As measured, undoped ZrO2 (phase not stated) has a band gap of 5.8 eV (indirect).
Task: estimate the DFT-PBE result for a substitutional Y impurity at the Zr site (Y_Zr) in orthorhombic zirconia (ZrO2) (Ccce, No. 68) (12.5% Y doping, +1.5% biaxial strain in the (110) plane).
Answer: calculated widest gap in the density of states around EF 4.144 eV and calculated E_LUMO − E_HOMO 0.000 eV

Q: What does DFT-PBEsol give for Ga4AsN3 (P-43m)?
A: The shear modulus (VRH average) is 72.55 GPa, the VRH Young's modulus is 184.9 GPa, the mixing energy relative to GaAs and GaN in the F-43m structure is 290.8 meV per atom, the Poisson's ratio νH in the Hill approximation is 0.274, the Vickers hardness predicted by an empirical model is 10.96 GPa and the longitudinal wave velocity of the polycrystalline aggregate is 6.264 km/s.

Task: estimate the PBE+D3(BJ) result for TaNbWSe2S4 (Cm).
Answer: formation energy from the elements -0.99 eV atom⁻¹

Q: What does DFT-PBEsol give for a substitutional Sn impurity at the Ti site (Sn_Ti) in tetragonal Sr2TiFeO6 (P4/mmm, No. 123) (sublattice concentration 1/4)?
A: The substitutional energy is 5.16 eV.

Task: estimate the DFT-PBEsol result for WAlAs (I4mm).
Answer: formation energy from the elements -0.15 eV atom⁻¹

Q: What does DFT-PBE give for monoclinic In3AlGaN2As3 (Cm, No. 8)?
A: The unit-cell parameter a is 20.29 Å, the b is 3.886 Å, the lattice parameter c is 5.465 Å, the crystallographic density Dx is 5.545 g/cc, the average nearest-neighbour interatomic distance is 2.213 Å and the angle β between the conventional lattice vectors a and c is 105.3 deg.

Q: What does DFT-PBEsol give for cubic Ba3SrSn4O12 (Im-3m, No. 229)?
A: The crystallographic density Dx is 6.939 g/cc, the average nearest-neighbour interatomic distance is 2.228 Å, the unit-cell parameter a is 8.234 Å, the mean nearest-neighbour (NN) distance of barium for a coordination number of 12 is 2.921 Å and the mean nearest-neighbour (NN) distance of strontium for a coordination number of 12 is 2.883 Å.

Task: estimate the DFT-PBEsol result for Li2GeO3 (Cmc21).
Answer: formation energy from the elements -2.05 eV atom⁻¹

In the lab, bulk Bi (R-3m) shows a smallest direct gap of 0.01 eV (0 K, L-point gap of a semimetal, indirect band overlap).
Task: estimate the r²SCAN+D4 result for the (0001) facet of bismuth-I (t_film = 11.6 Å).
Answer: calculated band gap Eg 0.00 eV

Task: estimate the r²SCAN0 result for a neutral Sn vacancy (site 2 of 2) in TiSn3Se8 (P-3m1) (36-atom cell).
Answer: calculated widest gap in the density of states around EF 1.283 eV and calculated E_LUMO − E_HOMO 1.283 eV

Q: What does PBE+D3(BJ) give for a substitutional Br impurity at the Se site (Br_Se) (site 5 of 5) in trigonal Nb4S3Se5 (P3m1, No. 156) (sublattice concentration 1/15)?
A: The unit-cell parameter a is 3.378 Å, the lattice parameter c is 24.04 Å, the average distance from the dopant site to its 3 nearest neighbors is 2.656 Å and the relative change in mean atomic volume is 0.942 %.

Q: What does PET-OMat-S (machine-learned potential) give for monoclinic RuIrW2O10 (Cm, No. 8)?
A: The bulk modulus B0 is 187 GPa.